- gallium mononitride (GaN), V_{Ga} center, charge -2, spin 1/2, about Cs symmetry, nucleus: Ga with 4 N at 1.92 to 1.96 Å, 1.92 Å from the atom with the most spin, mean of 2 alike: DFT-HSE06 (remark: the isotropic part lacks core polarization) A_iso(⁶⁹Ga) -102 MHz, ⁶⁹Ga anisotropic hyperfine parameter b (A∥ = a + 2b) 1.12 MHz